Calculated properties

M-YTaO<sub>4</sub> in C2/c; DFT (PBEsol); energy per atom referenced to the P2/c structure: 5.58 meV/atom
hexagonal ordered Sn<sub>0.5</sub>Ge<sub>0.5</sub> in P6<sub>3</sub>/mmc; PW91 (remark: doubtful: it includes the strain energy of another functional's geometry); energy per atom referenced to the P2/c structure: 38.36 meV/atom